Calculated properties

ωB97X-D3(BJ) predicts that gaseous C2F3⁺ (triplet, cation of: trifluorovinyl radical) (remark: a ground state's spin is unsure) has a least positive Hirshfeld charge on one F atom of 0.11 e, a most positive Hirshfeld charge on one F atom of 0.14 e, a least positive Hirshfeld charge on one C atom of 0.30 e, a most positive Hirshfeld charge on one C atom of 0.35 e, a lowest Hirshfeld spin population on one F atom of 0.09 and a highest Hirshfeld spin population on one F atom of 0.26.

ωB97X-D3(BJ) predicts that gaseous CF3OCHF2⁺ (doublet, cation of: difluoromethyl trifluoromethyl ether) (remark: the ion is at best metastable) has a least positive Hirshfeld charge on one F atom of 0.01 e, a most positive Hirshfeld charge on one F atom of 0.03 e, a Hirshfeld charge on the CH group of 0.44 e, a Hirshfeld charge on the O atom of 0.08 e, a Hirshfeld charge on the C atom that bears no H of 0.37 e and a lowest Hirshfeld spin population on one F atom of 0.02.

ωB97X-D3(BJ) predicts that gaseous CH2FCHF2⁻ (doublet, in loosely held pieces, anion of: 1,1,2-trifluoroethane) (remark: the ion is at best metastable) has a least positive Hirshfeld charge on one F atom of -0.67 e, a most positive Hirshfeld charge on one F atom of -0.15 e and a Hirshfeld spin population on each F atom of 0.02.

ωB97X-D3(BJ) gives gaseous CF3CF2CHF2 (name: 1,1,1,2,2,3,3-heptafluoropropane) a least positive Hirshfeld charge on one F atom of -0.08 e, a most positive Hirshfeld charge on one F atom of -0.06 e, a Hirshfeld charge on the CH group of 0.18 e, a least positive Hirshfeld charge on one C atom that bears no H of 0.09 e and a most positive Hirshfeld charge on one C atom that bears no H of 0.20 e.